Ru2RhAl3 (P4/mmm), (110) surface, 4.2 Å film; GGA-PBEsol; density of states within about 0.2 eV of the Fermi level 1.213 states/eV per atom
Sc5Ru4In (P4/mmm, #123); HSE06 hybrid DFT; density of states within about 0.2 eV of the Fermi level 0.426 states/eV per atom
ordered W0.5Mo0.5, (111) slab, about 7 Å thick; HISS; density of states within about 0.2 eV of the Fermi level 0.657 states/eV per atom
TaMo5 (P-3m1, #164), (10-10)-oriented surface, 7.7 Å film; GGA-PBEsol; density of states within about 0.2 eV of the Fermi level 0.878 states/eV per atom
ScZr2In3 (Cmmm, #65); DFT-LDA; density of states within about 0.2 eV of the Fermi level 0.812 states/eV per atom
RuWO5 (Pmma, #51), (1 0 0)-oriented surface, 5.8 Å film; rev-vdW-DF2; density of states within about 0.2 eV of the Fermi level 0.635 states/eV per atom
TiTa2Mo6 (P-31m, #162), (11-20)-oriented surface, 7.7 Å film; r2SCAN meta-GGA; density of states within about 0.2 eV of the Fermi level 0.865 states/eV per atom
Hf5Rh4Cu (P4/mmm, #123), (1 1 0)-oriented surface, 4.6 Å film; optB88-vdW (remark: doubtful); density of states within about 0.2 eV of the Fermi level 0.731 states/eV per atom
W2Cr (I4/mmm, #139), (1 1 0)-oriented surface, 10.8 Å film; r2SCAN meta-GGA; density of states within about 0.2 eV of the Fermi level 0.722 states/eV per atom
Ti3W4 (R-3m, #166), (0001)-oriented surface, 12.7 Å film; HSE12s; density of states within about 0.2 eV of the Fermi level 0.484 states/eV per atom
Nb5Al3 (I4/mcm, #140), (1 0 1)-oriented surface, 9.1 Å film; r2SCAN meta-GGA; density of states within about 0.2 eV of the Fermi level 0.885 states/eV per atom
manganese disilicide, (001) slab, about 15 Å thick, with Au for the outermost Si; PBEsol+SOC; density of states within about 0.2 eV of the Fermi level 0.551 states/eV per atom; largest spin moment on one atom 1.846 μB; largest orbital moment on one atom, in size 0.036 μB
Ir3Zn (Imm2, #44); GGA-PBEsol; density of states within about 0.2 eV of the Fermi level 0.490 states/eV per atom; mean Fermi velocity 5.268 10⁵ m/s
Nb2WSi2 (P4/mbm), (100) surface, 13.1 Å film; MS-PBEl; density of states within about 0.2 eV of the Fermi level 0.462 states/eV per atom
CmAs (Fm-3m), (001) surface, 14.5 Å film; r2SCAN meta-GGA; density of states within about 0.2 eV of the Fermi level 0.075 states/eV per atom; spin polarisation near the Fermi level 92.65 %; largest spin moment on one atom 6.595 μB
TiGa2, (001) slab, about 12 Å thick, with In for the outermost Ga; r2SCAN meta-GGA; density of states within about 0.2 eV of the Fermi level 0.417 states/eV per atom
Sc3Rh (Pnma, #62), (1 0 0)-oriented surface, 9.8 Å film; r2SCAN meta-GGA; density of states within about 0.2 eV of the Fermi level 1.457 states/eV per atom
YAg8 (I4/mmm, #139), (1 0 1)-oriented surface, 7.6 Å film; r2SCAN+SOC (remark: doubtful); density of states within about 0.2 eV of the Fermi level 0.489 states/eV per atom
RuPdGa2 (P4/mmm, #123), (1 1 0)-oriented surface, 10.8 Å film; r2SCAN+SOC (remark: doubtful); density of states within about 0.2 eV of the Fermi level 0.414 states/eV per atom
Y3Cu (P4/mmm, #123), (1 1 0)-oriented surface, 4.9 Å film; r2SCAN+SOC; density of states within about 0.2 eV of the Fermi level 1.470 states/eV per atom
In3Ga2Te3Se2 (I4/mmm); GGA-PBEsol; density of states within about 0.2 eV of the Fermi level 0.406 states/eV per atom
Ba3Mg2 (P4/mmm), (110) surface, 12.1 Å film; N12; density of states within about 0.2 eV of the Fermi level 1.262 states/eV per atom
HfNb2CN2 (I4mm), (110) surface, 11.1 Å film; HISS; density of states within about 0.2 eV of the Fermi level 0.188 states/eV per atom
AgAuTe (C2/m), (001) surface, 11.1 Å film; HSE06 hybrid DFT; density of states within about 0.2 eV of the Fermi level 0.154 states/eV per atom
Hf2Mo3Ge4 (P21/c, #14), (1 0 0)-oriented surface, 12.8 Å film; HISS; density of states within about 0.2 eV of the Fermi level 0.391 states/eV per atom
Sc3Zn7Ga2 (C2/m, #12), (1 0 0)-oriented surface, 8.5 Å film; DFT-LDA; density of states within about 0.2 eV of the Fermi level 0.677 states/eV per atom
Nb5Bi (Cmmm, #65), (1 0 0)-oriented surface, 4.6 Å film; rMS-RPBEl (remark: doubtful); density of states within about 0.2 eV of the Fermi level 0.834 states/eV per atom
Ba2Mn3As2O2 (I4/mmm), (100) surface, 3.9 Å film; GGA-PBEsol (remark: not the ground state); density of states within about 0.2 eV of the Fermi level 0.557 states/eV per atom; spin polarisation near the Fermi level -42.38 %; largest spin moment on one atom 3.692 μB
MnFeNiGa (F-43m, #216); DFT-LDA; density of states within about 0.2 eV of the Fermi level 0.769 states/eV per atom; mean Fermi velocity 1.504 10⁵ m/s; spin polarisation near the Fermi level 62.51 %; largest spin moment on one atom 2.531 μB
CoGa2Al6 (P-62m, #189), (10-10)-oriented surface, 17.8 Å film; HSE03; density of states within about 0.2 eV of the Fermi level 0.263 states/eV per atom
CrNi4 (I4/m); LDA (VWN); density of states within about 0.2 eV of the Fermi level 1.257 states/eV per atom
Hf2ZrIrN (Cmcm, #63); r2SCAN+rVV10+SOC; density of states within about 0.2 eV of the Fermi level 0.421 states/eV per atom